Simulation summary

Q: What does r2SCAN+rVV10 on rescaled r2SCAN geometries give for interstitial F in Ag in Fm-3m (under 1 bar each of HF and H2, if no compound forms) (remark: not checked against measurements)?
A: The base-10 logarithm of the solid solubility of fluorine at 100 °C in atoms per matrix atom is -24.7, the base-10 logarithm of the solid solubility of fluorine at 400 °C in atoms per matrix atom is -15.6 and the base-10 logarithm of the solid solubility of fluorine at 800 °C in atoms per matrix atom is -11.3.